ZrPd15In4 in P4/mmm by r2SCAN → optical absorption per unit volume of a small spherical particle in water between 400 and 700 nm 14 μm²/μm³, optical absorption per unit volume of a small spherical particle in water between 700 and 1350 nm 4.3 μm²/μm³
monoclinic ZrLiRbTe3 in P21/m, monoclinic by r2SCAN+rVV10 → ⟨q_Bader⟩(Rb) 0.80 e, ⟨q_Bader⟩(Li) 0.86 e, ⟨q_Bader⟩(Zr) 1.84 e, ⟨q_Bader⟩(Te) -1.17 e
rhombohedral Ga3O7P in R3m, rhombohedral by r2SCAN → rate of change of the band gap with pressure 60.6 meV/GPa, theoretical dE_g/d ln V -10.4 eV, theoretical direct-gap volume deformation potential a_V -10.4 eV, hydrostatic bulk modulus 172 GPa
orthorhombic AuPd2Ti2 in Cmcm, orthorhombic by r2SCAN → imaginary part of the interband dielectric function at 3 eV 16, imaginary part of the interband dielectric function at 5 eV 9.0